## YTiSi [P4/nmm]
PBE results
N(E) within ~0.2 eV of E<sub>F</sub>: 1.056 states/eV per atom

## ReMoTe4 [P-6m2]
r2SCAN+rVV10 results
N(E) within ~0.2 eV of E<sub>F</sub>: 0.604 states/eV per atom

## CaIn<sub>2</sub> [P6<sub>3</sub>/mmc], +2.4% (0001) biaxial strain
PBEsol results
N(E) within ~0.2 eV of E<sub>F</sub>: 0.196 states/eV per atom
E<sub>strain</sub>: 9.479 meV/atom
half-trace of the in-plane stress tensor (compression negative): 2.635 GPa

## NiAg [R-3m]
PBE results
remark: doubtful
N(E) within ~0.2 eV of E<sub>F</sub>: 1.119 states/eV per atom